Calculated properties

DFT-HSE06 gives triclinic C₁₅H₁₄N₃O₂Pd (space group P-1, no. 2) a theoretical electronic band gap of 2.5 eV.
GW (G0W0@r²SCAN) predicts that AlSiP3 (space group Pnma) has a theoretical electronic band gap of 1.0 eV.